Calculated properties

optB86b-vdW run on Ge₂SSe₂Te (P3m1) finished: near-Fermi-level density of states (DOS, window half-width ≈ 0.2 eV) = 0.547 states/eV per atom
rVV10 run on MnSnTaS₆ (P3m1) finished: near-Fermi-level density of states (DOS, window half-width ≈ 0.2 eV) = 0.345 states/eV per atom, spin polarization near E_F = -32.70 %, G_VRH = 24.49 GPa, VRH Young's modulus = 61.47 GPa, elastic stiffness constant C11 = 135.9 GPa, elastic stiffness constant C12 = 32.97 GPa
AM05 run on LaPdSi (P-6m2), -1.2% uniaxial strain along [1-100] finished: near-Fermi-level density of states (DOS, window half-width ≈ 0.2 eV) = 0.781 states/eV per atom, Fermi velocity averaged over the Fermi surface = 3.675 10⁵ m/s, strain energy = 0.761 meV/atom, tension-positive uniaxial stress = -0.951 GPa
r2SCAN run on Ti₃Mo₂ (R3̄m), +2% equibiaxial strain in (0001) finished: near-Fermi-level density of states (DOS, window half-width ≈ 0.2 eV) = 1.193 states/eV per atom, strain energy = 11.59 meV/atom, mean in-plane stress σ_∥ (positive = tensile) = 5.524 GPa
PBEsol run on Sn₃Pb₃Si₂ (P3m1) finished: near-Fermi-level density of states (DOS, window half-width ≈ 0.2 eV) = 0.236 states/eV per atom
LDA run on La₂PtSi₃ (Imm2) finished: near-Fermi-level density of states (DOS, window half-width ≈ 0.2 eV) = 0.460 states/eV per atom
SCAN run on PdAuSn₄ (P4/mmm) finished: near-Fermi-level density of states (DOS, window half-width ≈ 0.2 eV) = 0.343 states/eV per atom
PBEsol run on SnCGe₂ (P4̄m2), with the lattice vectors of SnSiGe₂ finished: near-Fermi-level density of states (DOS, window half-width ≈ 0.2 eV) = 0.498 states/eV per atom
r2SCAN run on PtAu₅ (C2/m), under an applied pressure of 4 GPa finished: near-Fermi-level density of states (DOS, window half-width ≈ 0.2 eV) = 0.319 states/eV per atom
PBEsol run on WRh₂Al (I4/mmm), with the lattice vectors of TaRh₂Al finished: near-Fermi-level density of states (DOS, window half-width ≈ 0.2 eV) = 0.953 states/eV per atom, Fermi velocity averaged over the Fermi surface = 2.813 10⁵ m/s, isotropically averaged Drude plasma energy = 4.440 eV, ω_p (basal plane) = 4.592 eV, c-axis Drude plasma frequency = 4.120 eV, (ρλ)_avg over directions = 8.534 10⁻¹⁶ Ω m²
r2SCAN+SOC run on YV₂Ga₂ (I4/mmm), under an applied pressure of 10 GPa finished: near-Fermi-level density of states (DOS, window half-width ≈ 0.2 eV) = 0.851 states/eV per atom
WC run on Ru₅Pt₃ (P6̄m2) finished: near-Fermi-level density of states (DOS, window half-width ≈ 0.2 eV) = 1.108 states/eV per atom
r2SCAN run on PdB (P-3m1) finished: near-Fermi-level density of states (DOS, window half-width ≈ 0.2 eV) = 0.100 states/eV per atom, G_VRH = 71.64 GPa, VRH Young's modulus = 190.6 GPa, elastic stiffness constant C11 = 276.8 GPa, elastic stiffness constant C12 = 130.3 GPa, elastic stiffness constant C13 = 128.1 GPa
PBEsol run on NbRh₂ (Cmcm), with the lattice vectors of WRh₂ finished: near-Fermi-level density of states (DOS, window half-width ≈ 0.2 eV) = 0.942 states/eV per atom
MS-B86bl run on RbReCl₆ (R3̄) finished: near-Fermi-level density of states (DOS, window half-width ≈ 0.2 eV) = 0.605 states/eV per atom, spin polarization near E_F = 100 %, maximum local spin moment = 1.634 μ_B
MS0 run on IrPt₇ (Fm3̄m) finished: near-Fermi-level density of states (DOS, window half-width ≈ 0.2 eV) = 1.666 states/eV per atom
r2SCAN+rVV10 run on Ba₂YPdO₆ (Fm3̄m) finished: near-Fermi-level density of states (DOS, window half-width ≈ 0.2 eV) = 0.838 states/eV per atom
HISS run on Ti₂Rh₂Co₃Ni (Fmmm), +2.4% strain applied along the [001] axis finished: near-Fermi-level density of states (DOS, window half-width ≈ 0.2 eV) = 0.252 states/eV per atom, strain energy = 5.734 meV/atom, tension-positive uniaxial stress = 6.451 GPa
LDA run on TiNi₄Ga (F4̄3m) finished: near-Fermi-level density of states (DOS, window half-width ≈ 0.2 eV) = 0.900 states/eV per atom
PBEsol+SOC run on rutile MoO₂ (P4₂/mnm) finished: near-Fermi-level density of states (DOS, window half-width ≈ 0.2 eV) = 0.459 states/eV per atom, maximum local spin moment = 1.707 μ_B, magnitude of the largest atomic orbital magnetic moment = 0.080 μ_B
AM05 run on YAu₂In₂ (I4/mmm) finished: near-Fermi-level density of states (DOS, window half-width ≈ 0.2 eV) = 0.472 states/eV per atom
r2SCAN run on BaIrGe₂ (R3̄m) finished: near-Fermi-level density of states (DOS, window half-width ≈ 0.2 eV) = 0.599 states/eV per atom, Fermi velocity averaged over the Fermi surface = 4.336 10⁵ m/s
LDA run on TiAgCu₄ (F4̄3m) finished: near-Fermi-level density of states (DOS, window half-width ≈ 0.2 eV) = 0.695 states/eV per atom
vdW-DF run on Y2PdGa (Amm2) finished: near-Fermi-level density of states (DOS, window half-width ≈ 0.2 eV) = 0.863 states/eV per atom, Fermi velocity averaged over the Fermi surface = 2.728 10⁵ m/s